Calculated properties

A Cl-for-Se substitution (ClSe) in a sheet of Hf1 Se2 (1 in every 32 substituted) was studied in GGA-PBEsol, where its work function equals 4.98 eV.
The (11-20) surface of ScZnIn (space group P63mc) (6.7 Å film) was studied in r²SCAN, where its work function equals 4.33 eV.
Within SOGGA, a (10-10) slab of Cu2 In3 Mg3 Rh1 (space group P-62m) (13.1 Å slab) is found to have a work function of 4.08 eV.
Within PBEsol+SOC, a (1 0 0) slab of Fe4 Ni1 Pt4 (space group I4/mmm) (4.0 Å slab) is found to have a work function of 5.01 eV.
A (1 0 0) slab of Br1 O1 Pu1 (space group P4/nmm) (10.1 Å slab) was studied in GGA-PBEsol (remark: doubtful), where its work function equals 3.44 eV.
Within optB88-vdW, a (11-20) slab of Ag2 Al7 (space group P-31m) (5.1 Å slab) is found to have a work function of 4.14 eV.
Within rev-vdW-DF2, a (110) film of Mo1 V2 (with a thickness of about 11 Å) is found to have a work function of 5.06 eV.
A (100) film of SrPd4Si4 (about 8 Å thick (on the ordered crystal's own axes), with Cu for the outermost Pd) was studied in GGA-PBEsol, where its work function equals 4.33 eV.
A (0001) slab of As1 Fr3 (space group P6₃/mmc) (11.3 Å slab) was studied in GGA-PBEsol (remark: doubtful), where its work function equals 1.75 eV.
The (001) surface of MgZrCo (space group Cmcm) (11.9 Å film) was studied in HSE06, where its work function equals 3.63 eV.
Within GGA-PBEsol, a (11-20) slab of C4 Mo2 Si1 Ti1 (space group P3m1) (6.6 Å slab) is found to have a work function of 4.32 eV.
The (110) surface of Ba4PtAg2 (space group C2/m) (9.0 Å film) was studied in GGA-PBEsol, where its work function equals 2.41 eV.
The (100) surface of FeCo8 (space group I4/mmm) (3.7 Å film) was studied in vdW-DF-cx+SOC, where its work function equals 4.53 eV.
A (10-10) slab of Al3 Rh1 Sc3 Si2 (space group P-62m) (22.8 Å slab) was studied in GGA-PBEsol, where its work function equals 3.49 eV.
The (110) surface of FeNiZn2 (space group P4/mmm) (7.4 Å film) was studied in LDA, where its work function equals 4.18 eV.
A (101) film of Ni4 Sn2 Sr1 (around 8 angstroms thick, outermost nickel swapped out for palladium) was studied in HISS, where its work function equals 3.71 eV.
A (0 1 0) slab of Fe7 Mn1 (space group Cmmm) (5.9 Å slab) was studied in r²SCAN (remark: doubtful: the cell isn't fully relaxed), where its work function equals 4.81 eV.
A (110) film of Co5 Ir4 (film thickness ~11 Å, {100}-oriented with respect to the parent cubic axes, Rh in place of the outermost Co) was studied in GGA-PBEsol, where its work function equals 5.39 eV.
The (10-11) surface of Sc4Ir2Si (space group R-3m) (15.4 Å film) was studied in v2-sregTM, where its work function equals 3.12 eV.
A (10-11) slab of Ag1 Au2 Zn4 (space group R-3m) (11.1 Å slab) was studied in r2SCAN+SOC, where its work function equals 4.13 eV.
Within HSE06, a (1 1 0) slab of Ni2 Sc1 Ti1 (space group P4/mmm) (4.3 Å slab) is found to have a work function of 3.51 eV.
A (0 1 0) slab of Ga2 Ge1 Sr2 (space group C2/m) (8.4 Å slab) was studied in vdW-DF-cx, where its work function equals 2.76 eV.
Within GGA-PBEsol, the (100) surface of Co4Ni (space group C2/m) (7.1 Å film) is found to have a work function of 4.61 eV.
Within r²SCAN, the (110) surface of Mn2Fe3Pd3Ni2 (space group P4mm) (7.6 Å film) (remark: not the ground state) is found to have a work function of 4.42 eV.